O3SrTi (Amm2, orthorhombic), external pressure of 3 GPa
functional: GW (G0W0 from PBE)
theoretical smallest direct gap: 3.714 eV
expt.: O3SrTi (cubic perovskite) at ambient pressure: smallest direct gap 3.75 eV (Γ-Γ)

O2Sn (P21/c, monoclinic), keeping the TiO2 lattice
functional: RPBE
theoretical smallest direct gap: 2.602 eV
expt.: unstrained O2Sn (P42/mnm): band gap 3.6 eV (bulk)

HfLi2MoO6 (R3, rhombohedral), -1.5% [0001] uniaxial strain, lateral dimensions fixed
functional: HSE06@PBE
theoretical smallest direct gap: 4.489 eV

SeTeW, 2D sheet, biaxial in-plane strain ε = -1.2%
functional: DFT-r2SCAN
theoretical smallest direct gap: 1.524 eV